Simulation summary

Sc3RuC4 on top of GaN(10-10)
functional: r2SCAN
interface energy: 0.99 J/m²

trigonal ZrS2(0001)/tetragonal SnO(001) heterojunction
functional: r2SCAN+rVV10 with HSE06 band edges
valence offset (film less substrate): -1.35 eV
conduction offset (film less substrate): 0.08 eV

HfO2(010) (Pbca)/cubic Cs2TeCl6(100)
functional: r2SCAN+rVV10
work of separation: 0.37 J/m²
shortest distance across: 2.74 Å
interface dipole: 3.31 eV

ZrSi2 on top of Si(110), with Sb segregation
functional: r2SCAN
interface energy: 1.29 J/m²

largely disordered AlPt on amorphous ZrO2
functional: r2SCAN with HSE06 band edges
remark: a learned potential made the glass; doubtful
hole barrier: 3.846 eV

Mo2C on top of AlGaN2(0001)
functional: r2SCAN
interface energy: 0.91 J/m²

α-V3S(110)/cubic perovskite KMgH3(110)
functional: r2SCAN+rVV10
remark: this method failed a lab check: work of separation
work of separation: 1.40 J/m²

ZrGe2 on top of 6H-SiC(0001)
functional: r2SCAN
interface energy: 1.60 J/m²